| Crystal | Space group | Case | Functional | Remark | Result |
|---|---|---|---|---|---|
| Sb4Te3 | R-3m | Nb substituting for Sb (6-fold site), 1 in 28 | DFT-HSE06 | doubtful | total magnetic moment per cell 4 Bohr magnetons |
| geikielite (MgTiO3) | R-3 | Bi substituting for Mg, 1 in 8 | DFT-PBEsol | - | total magnetic moment per cell 1 Bohr magnetons; largest on-site spin moment 0.269 Bohr magnetons |
| MgAl₂GeN₄ | Pm | neutral Mg_{Ge} defect, supercell of 32 atoms | DFT-PBEsol | - | total magnetic moment per cell 2 Bohr magnetons; largest on-site spin moment 0.635 Bohr magnetons |
| Ca₃SbBr₃ | Pm3̄m | neutral Br_{Sb} defect, supercell of 28 atoms | r²SCAN+D4 | - | total magnetic moment per cell 0.077 Bohr magnetons; largest on-site spin moment 0.003 Bohr magnetons |
| BaO₆Cl₂ | Fdd2 | Se_{Cl} defect, site fraction 1/8 | DFT-r2SCAN | - | total magnetic moment per cell 1 Bohr magnetons; largest on-site spin moment 0.225 Bohr magnetons |
| Hf₂PtS₆ (hafnium platinum sulfide) | P3̄m1 | I_{S} defect (site 3 of 3), site fraction 1/24 | r²SCAN+D3(BJ) | doubtful | total magnetic moment per cell 0.152 Bohr magnetons; largest on-site spin moment 0.024 Bohr magnetons |
| Pb₃SnS₄ (lead tin sulfide) | Amm2 | neutral Sn_{S} defect (next to 5 Pb), supercell of 24 atoms | DFT (LDA) | - | total magnetic moment per cell 0.000 Bohr magnetons; largest on-site spin moment 0.000 Bohr magnetons |
| HfZrVS₆ (hafnium zirconium vanadium sulfide) | R3 | neutral v_{Hf} defect, supercell of 36 atoms | r²SCAN+D3(BJ) | - | total magnetic moment per cell 0.000 Bohr magnetons; largest on-site spin moment 0.000 Bohr magnetons |
| CsH (cesium hydride) | P6̄m2 | neutral V_{H} defect, supercell of 36 atoms | MGGAC | - | total magnetic moment per cell 1.011 Bohr magnetons; largest on-site spin moment 0.017 Bohr magnetons |
| monoclinic AlNbO₄ | - | Ta_{Al} defect, site fraction 1/6 | OFR2 | - | total magnetic moment per cell 2 Bohr magnetons; largest on-site spin moment 0.601 Bohr magnetons |
| SrCu3O4 | P4/mmm | neutral Cu vacancy (site 1 of 2), 32-atom cell | DFT-r2SCAN | doubtful | total magnetic moment per cell 2.776 Bohr magnetons |
| Li₈PtO₆ (lithium platinum oxide) | R3̄ | Mn_{Li} defect (12-fold site), 12.5% Mn-doped | DFT-PBEsol | - | total magnetic moment per cell 4 Bohr magnetons; largest on-site spin moment 3.110 Bohr magnetons |